First-principles data

Crystal; Space group; Functional; Result
HgSbP; No. 160; PBEsol; "mass per unit volume 7.878 g/cm3; cell length a 3.752 Å; average nearest-neighbor distance at the 3-coordinate Sb site 2.618 Å"
Mg₄Hg₂TeS₅; No. 1; r2SCAN; m_e* 0.25 m₀